Relaxed structures from a DFT study of these cases:
- a Si dangling bond (backed by three N) with added O near the interface of Si3N4 on the polar faces of Al0.25Ga0.75N
- a Si dangling bond (backed by three N) near the interface of Si3N4 on the polar faces of Al0.25Ga0.75N

They can include metastable forms and reference structures, such as a clean host or a free molecule. Learned potentials proposed many of the starting structures, and made any amorphous part.

A periodic cell (Al20Ga55H20N146OSi50, net moment 1 μB), relaxed in r2SCAN:
292
Lattice="11.4786 0 0 -0.4415 11.4701 0 -0.3003 -0.2072 23.7841" pbc="T T T"
H 7.315 10.276 0.014
N 10.207 1.181 0.494
N 0.038 6.621 0.552
N 9.197 4.393 0.707
N 7.002 1.97 0.779
N 3.843 2.703 0.829
N 6.115 5.012 0.766
N 2.13 8.886 0.833
N 10.568 9.669 0.819
N 4.313 11.069 0.772
N 1.643 0.404 0.94
N 0.762 3.501 0.864
N 3.107 5.79 0.93
N 8.308 7.36 0.932
N 5.247 8.033 0.917
N 7.478 10.405 1.001
Ga 8.752 2.48 1.259
Ga 10.144 7.849 1.342
Al 9.256 10.954 1.322
Ga 6.548 0.262 1.413
Ga 3.366 0.883 1.434
Al 0.413 1.659 1.373
Ga 5.694 3.166 1.408
Ga 10.97 4.861 1.42
Al 4.769 6.259 1.44
Ga 1.8 7.037 1.369
Al 0.848 10.176 1.411
Ga 2.593 4.084 1.461
Ga 7.856 5.561 1.463
Ga 6.986 8.62 1.547
Ga 3.908 9.32 1.488
N 9.233 10.928 3.234
N 0.365 1.742 3.28
N 8.797 2.505 3.258
N 10.974 4.837 3.324
N 10.108 7.834 3.295
N 0.867 10.067 3.319
N 6.534 0.198 3.361
N 3.497 0.947 3.378
N 5.669 3.312 3.355
N 2.584 4.047 3.403
N 7.832 5.537 3.376
N 4.829 6.316 3.363
N 1.743 7.102 3.364
N 3.902 9.312 3.413
N 6.952 8.605 3.452
Ga 1.693 0.435 3.923
Ga 10.104 1.231 3.948
Ga 7.003 2.002 3.934
Al 3.048 5.82 3.924
Ga 10.553 9.642 3.931
Ga 3.908 2.744 3.989
Ga 0.815 3.507 3.971
Ga 9.21 4.276 3.959
Al 6.091 5.048 3.975
Ga -0.025 6.603 3.994
Ga 8.337 7.336 3.98
Al 5.219 8.069 4.008
Al 2.143 8.847 3.991
Ga 7.459 10.427 3.968
Ga 4.351 11.136 4.028
N 3.001 5.839 5.845
N 1.698 0.457 5.889
N 10.1 1.224 5.894
N 6.99 1.954 5.899
N 3.899 2.747 5.926
N 0.78 3.54 5.92
N 9.256 4.295 5.903
N 6.109 5.037 5.855
N -0.026 6.555 5.94
N 8.339 7.355 5.911
N 5.193 8.124 5.886
N 2.167 8.848 5.889
N 10.539 9.649 5.876
N 7.425 10.453 5.916
N 4.373 11.126 5.977
Al 6.55 0.211 6.529
Ga 8.764 2.495 6.515
Ga 5.671 3.255 6.536
Ga 2.574 4.047 6.526
Al 10.987 4.797 6.522
Ga 7.875 5.553 6.497
Ga 4.776 6.314 6.515
Al 1.726 7.092 6.489
Ga 10.117 7.871 6.528
Ga 6.979 8.641 6.499
Al 3.896 9.363 6.517
Ga 0.835 10.142 6.545
Ga 9.213 10.913 6.541
Ga 3.458 0.962 6.562
Ga 0.389 1.735 6.559
N 6.538 0.221 8.428
N 10.994 4.788 8.413
N 7.826 5.553 8.428
N 1.729 7.095 8.374
N 6.947 8.628 8.438
N 3.923 9.332 8.403
N 3.423 1.007 8.52
N 0.418 1.704 8.523
N 8.758 2.503 8.453
N 5.63 3.286 8.489
N 2.613 4.007 8.482
N 4.828 6.313 8.467
N 10.107 7.913 8.463
N 0.846 10.195 8.511
N 9.212 10.917 8.487
Ga 9.202 4.313 9.026
Ga -0.04 6.603 9.015
Ga 8.317 7.361 9.005
Al 5.223 8.089 9.014
Ga 10.09 1.237 9.107
Ga 6.98 2.003 9.094
Al 3.899 2.76 9.111
Ga 0.846 3.518 9.137
Al 6.106 5.033 9.05
Ga 3.022 5.814 9.09
Ga 2.152 8.861 9.102
Ga 7.427 10.413 9.078
Ga 4.309 11.139 9.058
Al 1.718 0.457 9.162
Ga 10.559 9.695 9.183
N 9.194 4.318 10.946
N 6.126 5.007 10.941
N -0.025 6.644 10.93
N 8.344 7.385 10.909
N 5.212 8.086 10.892
N 10.07 1.3 11.048
N 3.901 2.776 11.009
N 2.961 5.847 11.034
N 7.425 10.424 11.037
N 4.261 11.061 10.992
N 1.681 0.464 11.074
N 7.037 1.996 11.062
N 0.821 3.502 11.136
N 2.172 8.817 11.06
N 10.552 9.76 11.194
Ga 10.968 4.873 11.521
Ga 6.982 8.604 11.538
Ga 6.457 0.184 11.581
Al 8.789 2.584 11.571
Ga 5.665 3.242 11.646
Ga 7.859 5.626 11.573
Ga 4.779 6.277 11.554
Ga 10.098 7.906 11.589
Al 3.929 9.275 11.568
Ga 3.465 0.974 11.712
Al 0.354 1.712 11.653
Al 1.658 7.08 11.651
Ga 9.129 11.03 11.748
Ga 2.606 4.069 11.807
Ga 0.933 10.137 11.858
H 0.244 1.503 13.231
H 3.659 1.129 13.282
N 6.089 0.071 13.412
N 8.966 2.946 13.374
N 10.794 5.211 13.446
N 6.982 8.294 13.419
N 8.072 5.772 13.488
N 5.003 6.127 13.451
N 1.367 7.183 13.507
N 9.983 7.826 13.48
N 4.063 8.729 13.481
N 2.946 4.311 13.682
N 9.025 0.006 13.793
N 5.568 3.177 13.751
N 1.545 9.878 13.773
H -0.015 4.545 13.865
Si 9.151 4.569 13.918
H 4.258 9.658 13.891
H 6.539 3.438 13.963
Si 8.388 7.421 13.982
Si 5.483 7.647 14.005
Si -0.222 6.855 14.105
Si 2.37 8.396 14.229
H 0.468 2.653 14.295
Si 4.542 4.7 14.257
H 9.313 10.97 14.347
Si 5.623 1.396 14.462
Si 6.952 11.223 14.462
Si 8.855 1.731 14.561
N 0.553 3.398 15
N 7.277 1.415 15.145
Si 0.919 10.59 15.134
Si 2.165 3.941 15.15
N 1.536 0.797 15.41
N 9.194 4.305 15.585
N 10.685 10.632 15.553
N 3.345 2.784 15.748
N 5.693 7.684 15.71
N 8.453 7.876 15.688
N 6.569 10.208 15.748
N 4.657 0.515 15.758
N 10.106 1.821 15.772
N -0.425 6.781 15.866
N 2.798 8.16 15.854
Si 10.615 3.446 16.005
N 4.69 4.885 15.998
Si -0.089 0.791 16.151
Si 3.023 1.214 16.166
H 9.042 5.1 16.189
Si 7.025 8.626 16.233
N 1.932 5.27 16.278
Si 4.322 7.942 16.639
Si 9.766 7.578 16.745
Si 5.232 10.871 16.732
N 1.296 9.986 16.789
H 6.371 2.127 16.947
Si 4.488 3.412 16.891
Si 0.471 5.743 16.993
Si 3.42 5.507 17.148
Si -0.348 10.173 17.169
N 4.254 9.588 17.36
N 11.034 4.198 17.458
Si 2.526 9.07 17.466
N 5.643 2.398 17.615
H 6.694 6.008 17.655
N 2.6 1.387 17.818
N 10.293 8.891 17.805
N -0.131 0.301 17.877
N 9.292 6.426 17.941
N 3.848 6.923 17.873
N 7.158 8.844 17.95
N 6.849 0.153 17.976
N 3.453 4.068 18.12
H 2.063 0.633 18.22
H 8.766 2.034 18.423
N 0.529 6.704 18.452
Si 7.822 5.889 18.585
Si 7.419 10.454 18.68
Si 2.619 2.779 18.823
Si 9.997 3.837 18.851
Si 5.898 1.242 18.974
N 9.61 2.159 18.98
N 8.29 4.345 19.132
Si 10.477 6.468 19.22
N 2.085 8.792 19.227
Si 10.394 0.674 19.291
Si 6.541 8.301 19.445
N 9.005 10.68 19.357
Si 10.094 9.276 19.498
N 4.935 -0.069 19.776
N 1.168 2.951 19.807
Si 1.582 7.189 19.782
N 10.749 4.925 19.939
N 3.733 2.341 20.043
N 5.659 4.791 20.075
N 7.319 6.84 20.1
N 6.677 9.874 20.122
N 2.24 5.631 20.179
N 9.784 7.742 20.15
N 5.045 7.988 20.207
N 6.38 2.339 20.254
Si 7.187 3.837 20.321
N 2.122 0.279 20.378
Si 1.71 10.018 20.445
Si 0.886 4.547 20.47
N -0.05 9.836 20.485
Si 3.746 0.745 20.64
Si 4.912 3.337 20.617
Si 5.598 6.413 20.678
Si 4.788 9.784 20.666
Si 1.11 1.557 20.922
N 10.978 0.898 21.03
H -0.414 10.646 21.003
N 0.663 7.335 21.419
Si 8.67 7.377 21.373
H 0.19 8.241 21.4
N 3.15 9.857 21.541
Si 7.253 10.138 21.751
N 8.372 0.292 22.04
N 7.41 4.177 22.06
N 0.671 4.795 22.194
N 9.498 6.03 22.248
N 8.149 8.753 22.163
N 5.545 10.193 22.243
N 4.061 0.928 22.321
N 4.551 3.619 22.279
O 5.556 6.207 22.295
H 7.574 0.832 22.397
Si 9.816 1.23 22.399
N 1.67 2.291 22.396
N 10.12 2.999 22.408
Si -0.195 6.239 22.522
Si 8.987 4.361 22.724
Si 5.832 4.648 22.827
Si 4.047 10.825 22.809
Si 3.426 2.401 22.89
Si 0.368 3.314 22.933
H 1.907 8.662 23.596
H 10.228 9.445 23.579
H 7.934 7.287 23.706
H 4.989 7.839 23.679

A periodic cell (Al20Ga55H20N146OSi50, net moment 1 μB), relaxed in r2SCAN:
292
Lattice="11.4786 0 0 -0.4415 11.4701 0 -0.3003 -0.2072 23.7841" pbc="T T T"
H 7.295 10.312 0.023
N 10.207 1.212 0.472
N 0.058 6.638 0.538
Al 4.874 6.391 0.587
N 9.186 4.411 0.671
N 6.147 4.943 0.733
N 6.996 1.969 0.775
N 3.836 2.723 0.82
N 0.774 3.541 0.836
N 5.266 8.207 0.834
N 2.128 8.918 0.841
N 10.561 9.686 0.815
N 4.3 11.101 0.774
N 1.636 0.428 0.944
N 8.293 7.369 0.914
N 3.135 5.852 0.98
N 7.484 10.431 1.007
Ga 8.74 2.502 1.236
Ga 10.124 7.864 1.323
Al 9.255 10.982 1.312
Ga 6.541 0.276 1.42
Ga 3.361 0.901 1.436
Al 0.407 1.689 1.353
Ga 5.701 3.186 1.4
Ga 10.95 4.876 1.395
Ga 7.825 5.563 1.438
Ga 1.757 7.109 1.412
Al 0.831 10.203 1.411
Ga 2.598 4.07 1.47
Ga 3.897 9.369 1.52
Ga 7.001 8.647 1.563
N 8.785 2.521 3.247
N 9.225 10.947 3.231
N 0.355 1.766 3.266
N 10.955 4.852 3.306
N 10.091 7.848 3.284
N 0.852 10.082 3.319
N 6.522 0.211 3.368
N 3.482 0.969 3.381
N 5.654 3.317 3.352
N 2.57 4.082 3.39
N 7.811 5.552 3.359
N 4.765 6.345 3.436
N 1.724 7.116 3.365
N 3.879 9.344 3.43
N 6.938 8.62 3.459
Ga 1.678 0.454 3.919
Ga 10.092 1.251 3.939
Ga 6.991 2.02 3.929
Ga 9.184 4.294 3.946
Al 6.047 5.078 3.928
Al 3.045 5.847 3.948
Ga 10.537 9.655 3.928
Ga 3.902 2.766 3.987
Ga 0.794 3.529 3.962
Ga -0.053 6.613 3.991
Ga 8.316 7.342 3.974
Al 5.191 8.077 3.996
Al 2.129 8.87 4.002
Ga 7.449 10.442 3.971
Ga 4.339 11.161 4.038
N 6.097 5.048 5.837
N 1.686 0.465 5.889
N 10.091 1.234 5.891
N 6.98 1.963 5.899
N 3.883 2.76 5.925
N 0.768 3.55 5.913
N 9.245 4.306 5.895
N 2.973 5.847 5.867
N -0.041 6.565 5.937
N 8.328 7.364 5.909
N 5.183 8.143 5.889
N 2.153 8.855 5.898
N 10.528 9.656 5.878
N 7.416 10.463 5.921
N 4.361 11.14 5.987
Al 6.541 0.22 6.532
Ga 8.754 2.505 6.509
Ga 5.662 3.271 6.523
Ga 2.558 4.056 6.531
Al 10.973 4.807 6.519
Ga 7.858 5.561 6.486
Ga 4.766 6.327 6.499
Al 1.708 7.102 6.502
Ga 10.101 7.879 6.531
Ga 6.967 8.648 6.498
Al 3.886 9.372 6.522
Ga 9.204 10.922 6.541
Ga 3.445 0.972 6.563
Ga 0.378 1.743 6.556
Ga 0.822 10.151 6.551
N 6.532 0.219 8.434
N 10.987 4.794 8.414
N 7.82 5.556 8.425
N 1.718 7.102 8.386
N 6.94 8.629 8.444
N 3.915 9.334 8.411
N 3.416 1.006 8.524
N 0.412 1.704 8.526
N 8.753 2.506 8.451
N 5.625 3.288 8.484
N 2.604 4.009 8.487
N 4.822 6.319 8.467
N 10.1 7.914 8.471
N 0.841 10.196 8.522
N 9.208 10.918 8.492
Ga 9.193 4.316 9.025
Al 6.1 5.037 9.045
Ga -0.046 6.606 9.028
Ga 8.308 7.361 9.011
Al 5.217 8.093 9.024
Ga 10.082 1.239 9.108
Ga 6.975 2.003 9.088
Al 3.894 2.76 9.102
Ga 0.836 3.52 9.134
Ga 3.018 5.819 9.087
Ga 2.149 8.862 9.115
Ga 7.423 10.41 9.081
Ga 4.304 11.138 9.064
Al 1.713 0.458 9.169
Ga 10.554 9.696 9.19
N 9.191 4.314 10.948
N 6.126 5.003 10.939
N -0.02 6.643 10.949
N 8.341 7.381 10.92
N 5.208 8.089 10.913
N 3.901 2.766 11.001
N 2.963 5.843 11.035
N 7.429 10.412 11.042
N 4.259 11.051 11.004
N 1.684 0.456 11.095
N 10.066 1.297 11.052
N 7.036 1.983 11.059
N 0.815 3.497 11.132
N 2.178 8.808 11.08
N 10.556 9.756 11.208
Ga 10.963 4.868 11.526
Ga 6.463 0.169 11.585
Al 8.783 2.581 11.576
Ga 5.668 3.231 11.628
Ga 7.857 5.621 11.581
Ga 4.782 6.275 11.555
Ga 10.095 7.901 11.601
Ga 6.981 8.597 11.561
Al 3.927 9.269 11.607
Ga 3.474 0.97 11.71
Al 0.348 1.709 11.654
Al 1.669 7.071 11.674
Ga 2.603 4.06 11.781
Ga 9.128 11.027 11.755
Ga 0.942 10.117 11.868
H 0.221 1.512 13.231
H 3.721 1.125 13.288
N 6.095 0.007 13.416
N 8.941 2.945 13.383
N 6.981 8.281 13.449
N 10.793 5.199 13.451
N 8.075 5.769 13.497
N 5.008 6.111 13.451
N 1.396 7.147 13.546
N 9.994 7.816 13.494
N 4.059 8.692 13.557
N 5.577 3.142 13.722
N 2.954 4.277 13.655
N 9.024 -0.005 13.798
N 1.576 9.825 13.813
H 6.55 3.391 13.937
H -0.015 4.533 13.869
Si 9.148 4.564 13.934
Si 8.397 7.414 14.005
Si 5.491 7.618 14.044
H 4.26 9.626 13.953
Si -0.211 6.839 14.113
Si 4.557 4.656 14.209
H 0.447 2.651 14.292
Si 2.386 8.337 14.317
H 9.322 10.968 14.349
Si 5.605 1.341 14.443
Si 6.958 11.181 14.478
Si 8.84 1.72 14.562
N 0.554 3.388 15.002
N 7.261 1.382 15.14
Si 2.177 3.898 15.118
Si 0.896 10.599 15.104
N 1.524 0.802 15.363
N 10.67 10.644 15.529
N 9.206 4.32 15.603
N 3.373 2.734 15.699
N 8.469 7.854 15.713
N 4.658 0.458 15.762
N 10.096 1.835 15.765
N 5.692 7.65 15.756
N 6.59 10.172 15.78
N 4.713 4.833 15.941
N -0.376 6.791 15.866
Si 10.62 3.456 16.026
N 2.809 8.036 16.008
Si -0.1 0.806 16.128
Si 3.023 1.172 16.13
H 9.047 5.115 16.209
N 1.958 5.25 16.247
Si 7.039 8.586 16.293
Si 9.813 7.584 16.747
N 1.287 10.02 16.745
Si 4.544 3.339 16.829
Si 4.375 7.918 16.754
Si 5.27 10.858 16.77
H 6.434 2.064 16.919
Si 0.508 5.75 17.001
Si 3.451 5.389 17.059
Si -0.364 10.197 17.149
Si 2.512 9.162 17.445
N 4.246 9.571 17.378
N 11.082 4.206 17.468
N 5.701 2.359 17.57
H 6.822 6.047 17.687
N 2.584 1.344 17.775
N 10.305 8.914 17.793
N -0.143 0.315 17.856
N 9.412 6.432 17.94
N 6.854 0.114 18.024
N 3.5 3.994 18.049
N 4.063 6.692 17.963
N 7.094 8.768 18.004
H 2.022 0.609 18.177
N 0.616 6.742 18.44
H 8.749 2.141 18.515
Si 7.94 5.995 18.643
Si 7.377 10.36 18.733
Si 2.681 2.718 18.781
Si 10.073 3.884 18.905
Si 5.912 1.267 19
N 9.652 2.205 18.981
N 8.369 4.428 19.182
Si 10.579 6.507 19.225
N 2.111 8.845 19.184
Si 10.366 0.681 19.273
N 8.984 10.669 19.36
Si 10.115 9.292 19.496
Si 6.511 8.127 19.566
Si 4.293 6.276 19.703
N 4.985 -0.09 19.806
N 1.324 3.023 19.829
Si 1.619 7.263 19.786
N 3.845 2.265 19.937
N 10.948 4.971 19.938
N 5.439 4.882 20.014
N 2.573 5.853 20.129
N 7.509 6.863 20.096
N 4.902 7.935 20.101
N 6.426 2.461 20.212
N 9.912 7.765 20.172
N 6.653 9.753 20.175
Si 7.118 4.038 20.267
N 2.142 0.309 20.355
Si 1.721 10.053 20.432
Si 1.151 4.654 20.466
N -0.025 9.883 20.454
Si 3.778 0.717 20.637
Si 4.913 3.337 20.588
Si 4.788 9.716 20.654
Si 1.133 1.588 20.904
N 10.992 0.934 20.995
H -0.383 10.697 20.97
Si 8.701 7.376 21.321
N 0.72 7.369 21.415
H 0.177 8.233 21.372
N 3.138 9.856 21.53
Si 7.269 10.092 21.772
N 8.374 0.283 22.02
N 7.359 4.345 21.999
N 4.537 3.564 22.242
N 0.807 4.836 22.194
N 9.562 6.032 22.218
N 8.226 8.752 22.177
N 4.055 0.911 22.319
N 5.534 10.135 22.264
H 7.573 0.823 22.372
Si 9.815 1.258 22.369
N 1.669 2.286 22.394
N 10.122 3.042 22.374
Si -0.15 6.247 22.494
O 5.098 6.173 22.644
Si 8.964 4.412 22.681
Si 5.772 4.706 22.748
Si 4.046 10.812 22.806
Si 3.431 2.384 22.883
Si 0.381 3.35 22.892
H 5.087 8.282 23.636
H 1.906 8.693 23.603
H 10.2 9.457 23.575
H 7.919 7.327 23.688

A periodic cell (Al20Ga55H20N146OSi50, charge +1), relaxed in r2SCAN:
292
Lattice="11.4786 0 0 -0.4415 11.4701 0 -0.3003 -0.2072 23.7841" pbc="T T T"
H 7.289 10.306 0.026
N 10.207 1.211 0.471
Al 4.827 6.388 0.53
N 0.053 6.64 0.536
N 9.18 4.413 0.67
N 6.134 4.951 0.723
N 6.993 1.972 0.78
N 3.836 2.725 0.822
N 0.77 3.542 0.837
N 5.259 8.196 0.827
N 2.125 8.919 0.843
N 10.56 9.687 0.816
N 4.297 11.101 0.778
N 8.29 7.369 0.916
N 1.636 0.431 0.961
N 3.129 5.855 0.965
N 7.479 10.427 1.01
Ga 8.737 2.506 1.242
Ga 10.124 7.863 1.327
Al 9.251 10.979 1.316
Ga 6.541 0.276 1.426
Ga 3.369 0.909 1.446
Al 0.401 1.701 1.359
Ga 5.697 3.196 1.403
Ga 10.949 4.879 1.397
Ga 7.813 5.566 1.438
Ga 1.779 7.091 1.402
Al 0.83 10.194 1.417
Ga 2.61 4.107 1.46
Ga 3.896 9.361 1.523
Ga 6.991 8.639 1.567
N 8.785 2.522 3.247
N 9.225 10.948 3.232
N 0.355 1.766 3.269
N 10.956 4.853 3.306
N 10.091 7.85 3.286
N 0.853 10.088 3.322
N 6.522 0.213 3.372
N 3.482 0.971 3.386
N 5.656 3.32 3.355
N 2.57 4.081 3.391
N 7.813 5.552 3.359
N 1.722 7.12 3.368
N 3.882 9.345 3.434
N 4.779 6.349 3.517
N 6.939 8.623 3.463
Ga 1.678 0.456 3.926
Ga 10.092 1.251 3.941
Ga 6.992 2.021 3.933
Ga 9.188 4.296 3.946
Al 6.06 5.074 3.946
Al 3.041 5.849 3.94
Ga 10.537 9.656 3.93
Ga 3.9 2.772 3.987
Ga 0.799 3.532 3.961
Ga -0.05 6.616 3.99
Ga 8.317 7.343 3.975
Al 5.198 8.089 4.016
Al 2.13 8.869 4.003
Ga 7.451 10.443 3.973
Ga 4.339 11.161 4.041
N 1.687 0.467 5.895
N 10.093 1.235 5.892
N 6.982 1.963 5.903
N 3.884 2.762 5.929
N 0.769 3.55 5.915
N 9.247 4.306 5.897
N 6.103 5.044 5.854
N 2.972 5.847 5.872
N -0.041 6.566 5.94
N 8.329 7.365 5.911
N 5.186 8.151 5.906
N 2.154 8.858 5.901
N 10.53 9.658 5.88
N 7.418 10.465 5.923
N 4.361 11.142 5.99
Al 6.543 0.22 6.532
Ga 8.756 2.507 6.509
Ga 5.663 3.267 6.528
Ga 2.559 4.058 6.53
Al 10.975 4.808 6.518
Ga 7.865 5.562 6.49
Ga 4.766 6.328 6.493
Al 1.708 7.103 6.501
Ga 10.103 7.88 6.529
Ga 6.972 8.651 6.502
Al 3.885 9.377 6.527
Ga 9.206 10.924 6.54
Ga 3.446 0.975 6.564
Ga 0.378 1.745 6.556
Ga 0.823 10.152 6.551
N 6.533 0.219 8.437
N 10.988 4.794 8.417
N 7.823 5.558 8.43
N 1.719 7.102 8.389
N 6.943 8.63 8.449
N 3.915 9.336 8.418
N 3.417 1.008 8.529
N 0.414 1.706 8.53
N 8.755 2.506 8.453
N 5.625 3.287 8.492
N 2.606 4.01 8.492
N 4.822 6.32 8.47
N 10.102 7.915 8.473
N 0.842 10.198 8.526
N 9.21 10.92 8.493
Ga 9.194 4.315 9.023
Al 6.102 5.039 9.04
Ga -0.045 6.606 9.025
Ga 8.31 7.363 9.009
Al 5.218 8.093 9.021
Ga 10.084 1.24 9.106
Ga 6.978 2.002 9.084
Al 3.895 2.76 9.1
Ga 0.836 3.521 9.13
Ga 3.02 5.82 9.082
Ga 2.149 8.863 9.111
Ga 7.426 10.411 9.076
Ga 4.305 11.139 9.061
Al 1.714 0.46 9.169
Ga 10.555 9.696 9.183
N 9.192 4.314 10.95
N 6.128 5.004 10.941
N 8.342 7.382 10.922
N 5.21 8.088 10.915
N 3.902 2.766 11.008
N 2.967 5.842 11.041
N -0.019 6.644 10.95
N 7.433 10.41 11.04
N 4.261 11.051 11.005
N 1.689 0.458 11.103
N 10.069 1.298 11.054
N 7.038 1.981 11.061
N 0.818 3.499 11.137
N 2.178 8.806 11.082
N 10.558 9.755 11.208
Ga 10.963 4.869 11.519
Ga 4.786 6.276 11.546
Ga 6.468 0.164 11.575
Al 8.785 2.58 11.574
Ga 5.674 3.232 11.615
Ga 7.861 5.622 11.573
Ga 10.097 7.902 11.594
Ga 6.983 8.598 11.556
Al 3.927 9.269 11.599
Ga 3.48 0.967 11.707
Al 0.349 1.711 11.655
Al 1.668 7.071 11.667
Ga 9.132 11.026 11.745
Ga 2.605 4.058 11.764
Ga 0.94 10.117 11.857
H 0.223 1.529 13.236
H 3.764 1.135 13.292
N 6.101 -0.008 13.409
N 8.935 2.945 13.384
N 10.786 5.2 13.45
N 6.978 8.284 13.449
N 8.068 5.772 13.497
N 5.007 6.108 13.454
N 9.992 7.811 13.492
N 1.401 7.132 13.55
N 4.057 8.687 13.558
N 5.582 3.139 13.73
N 2.97 4.274 13.669
N 9.027 -0.007 13.796
N 1.569 9.812 13.814
H 6.56 3.38 13.936
H -0.025 4.531 13.861
Si 9.142 4.564 13.933
H 4.258 9.624 13.949
Si 8.393 7.416 14.005
Si 5.489 7.624 14.044
Si -0.215 6.834 14.113
Si 4.587 4.651 14.219
H 0.449 2.661 14.289
Si 2.386 8.333 14.313
H 9.327 10.966 14.344
Si 5.61 1.33 14.419
Si 6.964 11.172 14.472
Si 8.839 1.715 14.556
N 0.55 3.398 15.003
N 7.259 1.374 15.132
Si 2.159 3.92 15.134
Si 0.888 10.591 15.102
N 1.522 0.796 15.356
N 10.665 10.642 15.53
N 9.201 4.324 15.604
N 3.347 2.754 15.71
N 8.468 7.855 15.713
N 4.656 0.47 15.751
N 10.095 1.837 15.762
N 5.691 7.648 15.757
N 6.586 10.17 15.778
N 4.724 4.832 15.949
N -0.376 6.793 15.868
Si 10.611 3.458 16.026
N 2.812 8.032 16.01
Si -0.105 0.804 16.125
Si 3.019 1.169 16.114
H 9.04 5.12 16.207
N 1.962 5.264 16.259
Si 7.039 8.586 16.294
Si 9.811 7.586 16.748
N 1.282 10.016 16.743
Si 4.552 3.343 16.831
Si 4.378 7.917 16.758
Si 5.273 10.866 16.764
H 6.439 2.061 16.919
Si 0.499 5.755 17.007
Si 3.459 5.395 17.068
Si -0.367 10.198 17.151
Si 2.504 9.161 17.45
N 4.236 9.579 17.362
N 11.082 4.208 17.466
N 5.692 2.343 17.561
H 6.825 6.047 17.682
N 2.581 1.344 17.761
N 10.303 8.914 17.796
N -0.138 0.317 17.856
N 9.415 6.435 17.944
N 6.842 0.112 18.023
N 3.5 3.989 18.044
N 4.069 6.695 17.968
N 7.088 8.77 18.005
H 1.967 0.631 18.131
N 0.614 6.743 18.445
H 8.737 2.141 18.54
Si 7.94 5.994 18.64
Si 7.371 10.361 18.735
Si 2.685 2.708 18.782
Si 10.07 3.882 18.902
Si 5.893 1.259 19.005
N 9.653 2.205 18.976
N 8.372 4.428 19.177
Si 10.578 6.511 19.232
N 2.111 8.842 19.183
Si 10.366 0.683 19.275
N 8.981 10.674 19.354
Si 10.108 9.297 19.496
Si 6.513 8.13 19.569
Si 4.299 6.277 19.714
N 4.982 -0.106 19.808
N 1.34 3.02 19.835
Si 1.62 7.261 19.791
N 3.875 2.244 19.906
N 10.957 4.97 19.93
N 5.441 4.874 19.994
N 2.576 5.851 20.126
N 7.51 6.863 20.095
N 4.903 7.935 20.102
N 6.434 2.458 20.198
N 9.903 7.769 20.175
N 6.654 9.753 20.178
N 2.141 0.31 20.345
Si 7.126 4.033 20.265
Si 1.718 10.053 20.432
Si 1.159 4.65 20.473
N -0.028 9.881 20.453
Si 3.777 0.706 20.638
Si 4.918 3.332 20.583
Si 4.786 9.711 20.663
Si 1.13 1.583 20.91
N 10.991 0.93 20.994
H -0.387 10.694 20.972
Si 8.697 7.372 21.332
N 0.71 7.363 21.403
H 0.177 8.233 21.37
N 3.132 9.856 21.529
Si 7.267 10.093 21.778
N 8.37 0.283 22.021
N 7.36 4.336 21.992
N 4.537 3.557 22.231
N 0.797 4.829 22.186
N 9.563 6.025 22.209
N 8.221 8.751 22.177
N 4.052 0.91 22.316
N 5.529 10.133 22.265
H 7.572 0.82 22.382
Si 9.811 1.256 22.379
N 1.667 2.279 22.398
N 10.12 3.038 22.369
Si -0.15 6.242 22.504
O 5.111 6.168 22.604
Si 8.963 4.404 22.684
Si 5.776 4.701 22.746
Si 4.043 10.812 22.815
Si 3.432 2.384 22.89
Si 0.378 3.347 22.898
H 5.088 8.286 23.634
H 1.907 8.694 23.606
H 10.203 9.457 23.576
H 7.912 7.328 23.692
